Simulation summary

r2SCAN and HSE06 gives Ca2InRuO6 (calcium indium ruthenium oxide) (P2_1/c) a highest polar longitudinal frequency of 737 cm-1.